First-principles data

a-InGaZnO₄ (cooling rate 270 K/ps), O atom (neighbours Ga at 1.99 Å (which has 5 O), In at 2.07 Å (5 O), In at 2.07 Å (4 O); 3.12 Å from the defect) at an O vacancy holding one H (charge +1; as H on metal; the missing O was bonded to 2 In, 1 Ga and 1 Zn; nearest metals In at 2.0 Å, Zn at 2.2 Å, In at 2.8 Å, Ga at 3.3 Å and Ga at 3.5 Å) by r2SCAN ΔSCF (remark: not checked against measurements; a learned potential made the glass; includes a lasting rearrangement of the glass; without the cell's charged background, about 0.2 eV higher per unit of positive charge) => E_B(O 1s) − ⟨E_B(O 1s, defect-free film)⟩ -0.11 eV